{"compound": "amorphous Al2O3 with 7.2 F per nm²", "system": "C atom (bonded to H, 2 C and Pt; one of 3 alike) of intact adsorbed Pt(MeCp)Me3, coverage 0.90 per nm²", "method": "r2SCAN+rVV10", "remark": "one small patch, and a learned potential made the glass; the surface is metastable, as it has a lower form", "bond length C-H [Å]": 1.08, "shortest bond length C-C [Å]": 1.41, "longest bond length C-C [Å]": 1.44, "bond length C-Pt [Å]": 2.36, "height above the adsorbate-free surface's top heavy atom [Å]": 0.8}
{"compound": "Si3H8(ads) → SiH3SiH2SiH2(ads) + H(ads) on TaSi2(10-12) (Si termination, I precoverage 6.5 nm⁻²)", "system": "A = 1.53 nm²", "method": "optB88-vdW//rev-vdW-DF2", "remark": "not checked against measurements; the surface itself rearranges; an adsorbed state may be short-lived; it may split as it lands; the search may have missed a lower arrangement of the layer", "reaction energy (each species adsorbed separately) [eV]": 1.05}
{"compound": "zincite (zinc oxide)", "system": "complex formed by a silver-on-zinc substitution and a magnesium-on-zinc substitution (Ag_Zn–Mg_Zn), charge +1, spin 1, about C1 symmetry, nucleus: Zn with 4 O at 1.95 to 2.03 Å, 3.31 Å from the atom with the most spin", "method": "r2SCAN on HSE06 geometries", "quadrupole coupling eQVzz/h of ⁶⁷Zn [MHz]": 11.3, "net spin on the atom (in its Voronoi cell) [electrons]": 0.006}
{"compound": "amorphous In-Zn oxide (In:Zn = 2:1)", "system": "O atom (bonded to 3 In and 1 Zn; to 2 In and 1 Zn without the defect; 2.72 Å from the defect) at interstitial H (charge -1; as H on metal; nearest metals Zn at 1.6 Å, Zn at 1.7 Å, In at 2.9 Å, In at 3.3 Å and Zn at 3.6 Å)", "method": "HSE06 on r2SCAN geometries", "remark": "such values missed their lab check; a learned potential made the glass; usually not the lowest form at this charge; includes a lasting rearrangement of the glass", "quadrupole coupling C_Q of ¹⁷O [MHz]": -3.48}
{"compound": "IrO2 (iridium oxide)", "space_group": "P4_2/mnm", "system": "yttrium diffusion by exchange with a vacancy, occupying the Ir lattice site, associated with a missing Ir atom", "method": "PBEsol on r2SCAN geometries", "remark": "the same calculation in r2SCAN missed its lab check; a structure wasn't relaxed in its final electronic state", "activation energy of diffusion at a fixed vacancy concentration [eV]": 4.24}
{"compound": "bare cubic TaN(100), distorted", "system": "C atom (bonded to 2 H, N and C; one of 4 alike) of intact adsorbed SiH2(NEt2)2, coverage 0.65 per nm²", "method": "PBEsol ΔSCF on r2SCAN+rVV10 geometries", "remark": "not checked against measurements; the thin slab distorts; the surface is metastable, as it has a lower form; the slab is probably too thin, so it may be 0.4 eV off; the hole is probably overscreened in this small cell", "core-level C 1s binding-energy shift (relative to C bonded to 2 H, N and C in gaseous SiH2(NEt2)2, after adding the adsorbate-free surface's work function) [eV]": -1.02}
{"compound": "hafnon (hafnium silicate)", "system": "tungsten-on-silicon substitution (W_Si)", "method": "DFT-HSE06", "remark": "a further charge may be stable", "highest stable charge [e]": 2, "lowest stable charge [e]": -4}
{"compound": "In2O3 with an amorphous structure", "system": "In atom (bonded to 5 O; 3.20 Å from the defect) (the higher in coupling of 2 such) at interstitial H (charge -1; as H on metal; nearest metals In at 1.8 Å, In at 2.0 Å, In at 3.1 Å, In at 3.2 Å and In at 3.2 Å)", "method": "LAK on r2SCAN geometries", "remark": "such values missed their lab check, which had only other elements; a learned potential made the glass; usually not the lowest form at this charge", "quadrupole coupling C_Q of ¹¹⁵In [MHz]": 119}
{"compound": "Ni(PF3)3* on Al-terminated Ni2Al3(10-11)", "method": "rev-vdW-DF2", "remark": "this method missed its lab check; some starts fell apart, so it may be short-lived", "formation energy (against Ni(s), HF(g), PH3(g) and H2(g)) [eV]": -7.16}
{"compound": "the gas-phase insertion SiCl(CH3)3 + SiHCl → CH3SiHClSiCl(CH3)CH3", "method": "transition-state theory with Eckart tunneling on PBE0-D3(BJ)//ωB97X-D3(BJ)", "remark": "the same calculation in ωB97M-V missed its lab check on rates; may be far slower at low pressure", "log10 of the rate constant in cm³ molecule⁻¹ s⁻¹ (100 °C, high-pressure limit)": -21.0, "log10 of the rate constant in cm³ molecule⁻¹ s⁻¹ (200 °C, high-pressure limit)": -19.7, "log10 of the rate constant in cm³ molecule⁻¹ s⁻¹ (300 °C, high-pressure limit)": -18.9, "log10 of the rate constant in cm³ molecule⁻¹ s⁻¹ (400 °C, high-pressure limit)": -18.3}
{"compound": "RhSi (rhodium silicide)", "space_group": "Pnma", "system": "free-standing (010) slab, 0.46 nm thick,, 3 atomic layers thick, [001] transport direction, T = 300 K", "method": "DFT-r2SCAN", "remark": "not checked against measurements; magnetic here, unlike the bulk, perhaps spuriously; functionals differ widely on its moments", "ballistic conductance per width [G₀/nm]": 3.05, "ballistic conductance per cross-sectional area [×10¹⁵ S/m²]": 0.509, "ratio to the bulk's ballistic conductance per area": 2.13, "ratio to the bulk's conductivity (at the same constant relaxation time)": 2.42, "share of the ballistic conductance in the majority spin channel [%]": 48}
{"compound": "Hf/N-terminated HfN(100) with adsorbed Hf(NH3)I4", "method": "optB88-vdW//rev-vdW-DF2", "remark": "the same calculation in rev-vdW-DF2 missed its lab check", "formation energy (against Hf(s), HI(g), NH3(g) and H2(g)) [eV]": -11.24}
{"compound": "monoclinic HfO2", "space_group": "P21/c", "system": "La on Hf's site next to Zr on Hf's site, charge +1, spin 1, about C1 symmetry, nucleus: Zr with 7 O at 2.05 to 2.20 Å, part of the defect, 2.05 Å from the atom with the most spin", "method": "DD-PBE0 on HSE06 geometries", "remark": "the isotropic part is numerically unsure by about 3 MHz; the isotropic part lacks core polarization", "isotropic ⁹¹Zr hyperfine coupling a [MHz]": 6.28}
{"compound": "the gas-phase oxidative addition Rh(MeCp) + HBr → RhH(MeCp)Br", "method": "collision theory for hard spheres 5 Å across", "remark": "not checked against measurements; no saddle was found, and the real rate may be far lower; needs a change of spin, so may be far slower; may be far slower at low pressure", "log10 of an upper bound on the rate constant in cm³ molecule⁻¹ s⁻¹ (100 °C, singlet path, high-pressure limit)": -9.5, "log10 of an upper bound on the rate constant in cm³ molecule⁻¹ s⁻¹ (200 °C, singlet path, high-pressure limit)": -9.5, "log10 of an upper bound on the rate constant in cm³ molecule⁻¹ s⁻¹ (300 °C, singlet path, high-pressure limit)": -9.4, "log10 of an upper bound on the rate constant in cm³ molecule⁻¹ s⁻¹ (400 °C, singlet path, high-pressure limit)": -9.4}
{"compound": "B on Si's site with added H near the interface of SiO2 on the polar faces of 4H-SiC", "system": "3.7 Å into the 4H-SiC from interface 1, the Si face, (0001), of 4H-SiC against SiO2", "method": "TASK", "remark": "one site in one model; one charge is only metastable; the same calculation in HSE06 missed its lab check", "transition level above valence band of 4H-SiC (0/-1) [eV]": 3.34}
{"compound": "yttrium-doped wurtzite ZnO (4.17% of the cation sites) with 2.08% compensating cation vacancies", "system": "σ = 0, Zn45Y2O48 SQS (one configuration), homogeneous P reversal, wurtzite → h-BN-like → inverted wurtzite", "method": "DFT (LDA)", "remark": "not checked against measurements; includes an atom's hop to another site", "switching barrier [meV per formula unit]": 125.1, "energy of the reversed state relative to the start, with the dopants left in place [meV per formula unit]": 2.2}
{"compound": "substitutional Sn on the W site in amorphous Ni55W45", "system": "site average", "method": "PBEsol on r2SCAN geometries", "remark": "the same calculation in r2SCAN missed its lab check; a learned potential made the glass; only 1 site gave a value; sites were chosen for an easy hop of the host's atom", "activation energy of the vacancy hop relative to W's own (barrier difference less binding) [eV]": -1.34}
{"compound": "amorphous In-Ga-Zn oxide (In:Ga:Zn = 3:2:1)", "system": "In atom (with a share of the trapped electrons; neighbours O at 2.07, 2.17, 2.20 and 2.27 Å; nearest metal In at 2.79 Å; 2.82 Å from the defect) at interstitial H (charge -1; as a hydroxyl; nearest metals Ga at 2.4 Å, In at 2.8 Å, In at 3.0 Å, In at 3.2 Å and Ga at 3.2 Å)", "method": "LAK ΔSCF on r2SCAN geometries", "remark": "not checked against measurements; a learned potential made the glass; it may ionize in a larger cell; metals trap two of the electrons, and in HSE06 such forms are almost never as stable as charge +1; includes a lasting rearrangement of the glass; without the cell's charged background, about 0.2 eV higher per unit of positive charge", "core-level In 3d binding-energy shift (relative to its element's mean in the defect-free film) [eV]": -0.55}
{"compound": "the reaction 28/5 CuAl(s) + [CuCl]4(g) → 16/15 Cu9Al4(s) + 4/3 AlCl3(s)", "method": "RPBE//rev-vdW-DF2", "remark": "this method missed its lab check, putting depositions too far uphill", "electronic reaction energy [eV]": -4.22, "reaction free energy with each gas at 1 bar (200 °C) [eV]": -2.94, "reaction free energy with each gas at 1 bar (300 °C) [eV]": -2.69, "reaction free energy with each gas at 1 bar (400 °C) [eV]": -2.45}
{"compound": "a-GaZnO (Ga:Zn = 1:1)", "system": "Zn atom (bonded to 4 O; 3.10 Å from the defect) at interstitial H (charge +1; as a hydroxyl; nearest metals Ga at 2.4 Å, Zn at 2.5 Å, Ga at 2.6 Å, Zn at 3.1 Å and Zn at 3.1 Å)", "method": "DFT-r2SCAN", "remark": "such values missed their lab check; a learned potential made the glass; includes a lasting rearrangement of the glass", "quadrupole coupling C_Q of ⁶⁷Zn [MHz]": 30.5, "field-gradient asymmetry η": 0.40}
{"compound": "diamond (carbon)", "system": "aluminum-vacancy complex (Al_C–V_C), overall spin moment 1 μB when the defect charge is -2, 0 μB when it is -3", "method": "DD-r2SCAN", "remark": "an unsure charge correction; such values missed their lab check", "vertical emission energy if radiative (electron capture at charge -2) [eV]": 1.76, "vertical photoionization energy (electron release from charge -3) [eV]": 1.88, "vertical emission energy if radiative (hole capture at charge -3) [eV]": 3.71, "vertical photoionization energy (hole release from charge -2) [eV]": 3.83}
{"compound": "NH2/NH-terminated β-Si3N4(0001) (6.0 NH2 nm⁻², 6.0 NH nm⁻²)", "system": "gain peak (mostly the symmetric N-H stretch of weakly hydrogen-bonded NH2 bonded to Si) in the infrared difference spectrum (after less before, reacting groups only, field normal to the surface, 20 cm-1 line width) of the step N-H* + Ru(EtCp)(dmpd) → N-Ru(EtCp)* + Hdmpd (dmpd = 2,4-dimethylpentadienyl), simulation cell of 1.5 nm²", "method": "r2SCAN+rVV10", "remark": "such values missed their lab check in r2SCAN+rVV10; the product may have lower forms", "harmonic wavenumber [cm-1]": 3451}
{"compound": "Cu substituting for Si at the coincidence interface of Pnma NiSi(010) with Ta-terminated WC-type TaN(0001)", "system": "substituting for Si 3.2 Å from the interface plane, one solute atom per 1.42 nm², matched at 5:19 surface cells, rotated by 7.4°, TaN strained by 3.5% and -3%", "method": "DFT-r2SCAN", "remark": "not checked against measurements; an idealized interface, with no sites tried inside the TaN", "segregation energy from a substitutional site in bulk NiSi (negative if bound) [eV]": -0.23}
{"compound": "rutile tin dioxide", "space_group": "P4_2/mnm", "system": "technetium-on-tin substitution (Tc_Sn), overall spin moment 2 μB when the defect charge is +1, 3 μB when it is 0", "method": "DFT-r2SCAN", "remark": "such barriers missed their lab check, and real ones can be far lower", "classical capture barrier from the configuration-coordinate curves (electron capture at charge +1) [eV]": 0.00, "Marcus capture barrier (electron capture at charge +1) [eV]": 0.00, "classical capture barrier from the configuration-coordinate curves (hole capture at charge 0) [eV]": 0.02, "Marcus capture barrier (hole capture at charge 0) [eV]": 0.02}